{"formula": "bare monoclinic HfO₂ (-111) slab", "case": "band of the antisymmetric Hf-O stretch of O bonded to three Hf and Mo (mixed with the Hf-F stretch of F bonded to Hf and Mo; one mode per cell) at the reacting site after the step MoF6 → MoF5* + F*, 1.3 nm² supercell", "xc": "DFT (PBEsol)", "remark": "other bonds also changed, which the equation doesn't show; the product may have lower forms", "avg. bond length (stretching bonds) [Å]": 2.264}
{"formula": "oxygen interstitial close to the amorphous Al₂O₃/amorphous SiO₂ interface", "case": "5.5 Å into the amorphous SiO2 from interface 1, bonded to 2 Si at charge +1, bonded to 2 Si at charge -2, Fermi level at the VBM of amorphous Al2O3, against O2 molecules", "xc": "HISS", "remark": "one site in one model; the defect moves or rebonds away from this site; not converged with the cell's size; not checked against measurements", "E_f (q = +1) [eV]": -0.40, "E_f (q = 0) [eV]": 0.77}